First-principles data

Task: estimate the ωB97M-V//ωB97X-D3(BJ) result for the reaction Al(PH3)(g) + e⁻ → Al⁻(g) + PH3(g) (remark: not checked against measurements).
Answer: thermodynamic energy threshold E_thr at 0 K -0.08 eV

Task: estimate the optB88-vdW//rev-vdW-DF2 result for splitting of chemisorbed WOI into adsorbed WO and an iodine adatom on Si-terminated WSi2(112) with the tetragonal structure (remark: this method puts whole depositions too far uphill).
Answer: reaction energy with each species adsorbed separately 0.17 eV

Task: estimate the r2SCAN with HSE06 band edges result for a Pd atom occupying a Si lattice site in alpha-quartz SiO2.
Answer: minimum stable charge q_min -4 e

Task: estimate the harmonic transition-state theory on rev-vdW-DF2 result for the reaction RuO(PhEt)* → Ru(PhEt)* + O* on Ru(0001) (PhEt: ethylbenzene) (remark: this method missed its lab check on barriers).
Answer: log10 of the forward rate constant in s⁻¹ at 200 °C 11.5, log10 of the forward rate constant in s⁻¹ at 300 °C 11.8, log10 of the forward rate constant in s⁻¹ at 400 °C 12.0 and lg(k_rev/s⁻¹) at 300 °C, site-normalised, unit coverages 6.2

Task: estimate the PBEsol + SOC + Boltzmann transport result for bcc W(110) capped with a thin melt-quenched WO3 layer (layer atom density 42 per nm², sample mean (N = 2), simulation cell area 114 Å²) (remark: the same calculation in r2SCAN missed its lab check; a learned potential made the layer).
Answer: fraction of drift momentum lost in surface scattering, 1 - p (0 if specular) 0.683, excess resistivity × film thickness per surface, thick-film limit, mean over current directions 10.76 μΩ cm nm, dρ/d(1/t) per surface in the thick-film limit, J ∥ [001] 12.96 μΩ cm nm and dρ/d(1/t) per surface in the thick-film limit, J ∥ [1-10] 8.55 μΩ cm nm

Task: estimate the PW6B95-D3(BJ)//ωB97X-D3(BJ) result for the entrance complex for the MoOF3 + CH3F abstraction channel of the gas-phase MoOF4 + CH3 reaction (spin doublet) (remark: not checked against measurements).
Answer: 298 K enthalpy referenced to the isolated reactants -23.1 kJ/mol

Q: What does LAK on r2SCAN geometries give for an O atom (bonded to 2 Ga and 1 Zn at 1.83 to 1.98 Å) in amorphous phase of In-Ga-Zn-O with 1:3:2 cation stoichiometry (melt-quench model no. 2, without defects) (remark: such values missed their lab check; a learned potential made the glass)?
A: The C_Q (e²qQ/h) of ¹⁷O is 3.60 MHz.

Task: estimate the r2SCAN meta-GGA result for the 3C polytype of SiC (F-43m) with aluminum substituting for 3.7% of the carbon at a dopant density of 1.8×10²¹ cm⁻³ (regularly spaced neutral dopants, constrained to the pristine r2SCAN cell, no SO coupling) (remark: not checked against measurements; the valence band edge is ill-defined).
Answer: doping-induced energy shift of the lowest VBM sublevel, majority spin -0.251 eV, spectral weight of the lowest majority-spin VBM-derived level 76 %, shift due to doping of the second-lowest majority-spin level arising from the splitting of the valence band maximum (VBM) 1.541 eV and spectral weight of the second-lowest VBM-derived level (majority spin) 17 %